Calculated properties

A vacant O lattice site in monoclinic O2Zr (4-fold coordinated O site, charge-neutral) was studied in PBEsol (remark: a lower structure may have been missed; this charge state may not be the stable one), where its distance from the vacant site to Zr (the 2 nearest Zr) equals 2.16 Å, its distance from the vacant site to Zr (the 3rd nearest Zr) equals 2.24 Å, its distance from the vacant site to Zr (the 4th nearest Zr) equals 2.27 Å, its distance from the vacant site to O (the 2 nearest O) equals 2.52 Å, its distance from the vacant site to O (the 3rd nearest O) equals 2.58 Å and its distance from the vacant site to O (the 4th nearest O) equals 2.59 Å.